First-principles data

trigonal EuGeN2 (P3m1), (0001)-plane biaxial strain: -1%
functional: PET-OMat-S (machine-learned potential)
mean atomic volume: 16 A^3/atom

trigonal WHfS2Se2 (P3m1), in the unit cell of WMoS2Se2
functional: r2SCAN+D3(BJ)
near-Fermi-level density of states (DOS, window half-width ≈ 0.2 eV): 0.201 states/eV per atom

Mo3SnS8 (Pmm2)
functional: GGA-PBE
near-Fermi-level density of states (DOS, window half-width ≈ 0.4 eV): 0.210 states/eV per atom

HfZrNbN3 (I4mm)
functional: MACE-MPA-0 (machine-learned potential)
bulk modulus: 280 GPa

hexagonal Sr3ReH7 (P63/mmc)
functional: GGA-PBE
formation energy: -0.4 eV per atom

MgCd2STe2 (Imm2), +3% biaxial strain in the (100) plane, other dimensions held
functional: GGA-PBE
remark: doubtful
static k value: 12

orthorhombic W2Ta3 (Fmmm), in the unit cell of W2Mo3
functional: GGA-PBEsol
lowest zone-centre optic mode frequency (negative when imaginary): 77.00 1/cm

hexagonal CsBa2PCl2 (P-6m2)
functional: SevenNet-l3i5 (machine-learned potential)
second-order elastic constant C44: 8.18 GPa
Poisson's ratio ν_H in the Hill approximation: 0.308
polycrystalline P-wave velocity: 3.049 km/s
transverse elastic wave velocity in the polycrystal: 1.606 km/s
elastic-constant Debye temperature T_D: 157.7 K

Cu2WS4, two-dimensional crystal, biaxially strained in plane by +2%
functional: WC
ionisation energy: 5.7 eV

monoclinic GaB5N4P2 (Cm)
functional: PBE+D3
remark: doubtful: it includes the strain energy of another functional's geometry
formation energy: -0.4 eV per atom

orthorhombic Pb2BiTaO6 (Amm2)
functional: PET-OMat-S (machine-learned potential)
mean atomic volume: 18 A^3/atom

monoclinic Hf4ZnSn (C2/m), (001)-plane biaxial strain: -3%
functional: revPBE
near-Fermi-level density of states (DOS, window half-width ≈ 0.2 eV): 0.499 states/eV per atom
total energy per atom referenced to zero strain: 17.73 meV/atom
mean in-plane stress (negative in compression): -4.139 GPa